* w-AlN, Be(Al)-Be(Al) complex, charge -1, spin 1/2, about Cs symmetry, nucleus: Al with 4 N at 1.87 to 1.91 Å, 1.88 Å from the atom with the most spin, mean of 2 alike: DD-PBE0 on HSE06 geometries (remark: the isotropic part lacks core polarization) isotropic component of the aluminum-27 hyperfine interaction -29.8 MHz, ²⁷Al dipolar hyperfine coupling b (A∥ = a_iso + 2b) 1.04 MHz
* 3C-SiC, Ag(Si) defect, spin-polarized, total moment 2 μB at charge state -1 and 1 μB at charge state -2: HISS (remark: the spin is unsure) ΔQ (-1/-2) 0.77 amu^½ Å, largest shift in atomic position between the relaxed -1 and -2 charge states 0.04 Å